Simulation summary

formula, system, method, remark, result
gas-phase reaction SnH2(NCMe) → SnH2 + MeCN, NCMe: acetonitrile, CCSD(T)//PBE0-D3(BJ), not checked against measurements, BDE_298 53.9 kJ mol⁻¹
gas-phase reaction SiH2Cl2 → SiHCl2 + H, -, PBE0-D3(BJ), -, BDE_298 362.4 kJ mol⁻¹; ΔS_rxn at 298 K and 1 bar 124 J/(mol K)